Formula & Space group & Functional & G-modulus [GPa] & E [GPa] \\
\hline
BInNa₂O₄ & I-4 & r²SCAN & 33.1 & 88.3 \\